Computed values

At the rSCAN level, CsRbS4Sc2 (P-6m2) shows a calculated smallest direct gap of 2.896 eV. According to PBEsol, GdGa3O6 (R3) (+2.4% uniaxial strain along [0001]) has a lattice constant a of 5.187 Å, a lattice constant c of 14.00 Å, a density of 7.060 g/cm³, a mean distance to the nearest neighbour of 1.973 Å, a shortest distance from O to its first shell of neighbours of 1.926 Å and a longest distance from O to its first shell of neighbours of 2.202 Å. At the PBEsol level, PtZnF6 (R-3) (on the lattice of PtHgF6) (remark: without LO-TO splitting) shows a highest zone-center phonon of 583 cm-1. According to PET-OMAD-S+D3(BJ) (machine-learned potential), AgNaSe (F-43m) has a bulk modulus of 52 GPa.